Calculated properties

| Crystal | Space group | System | Method | Remark | Result |
|---|---|---|---|---|---|
| RuAl | Pm-3m | point defect Ta_Al | PBEsol | not checked against measurements | defect formation energy relative to the lowest-energy Ta site at the Ru-rich limit where a native defect becomes spontaneous 0.00 eV; defect formation energy relative to the lowest-energy Ta site at the Al-rich limit where a native defect becomes spontaneous 0.00 eV; formation energy relative to the most stable Ta site, at the midpoint of the chemical potential range 0.00 eV |
| CuAl2 | I4/mcm | point defect Ta_Al | r2SCAN | not checked against measurements | defect formation energy relative to the lowest-energy Ta site at the Cu-rich limit where a native defect becomes spontaneous 0.00 eV; defect formation energy relative to the lowest-energy Ta site at the Al-rich limit where a native defect becomes spontaneous 0.00 eV; formation energy relative to the most stable Ta site, at the midpoint of the chemical potential range 0.00 eV |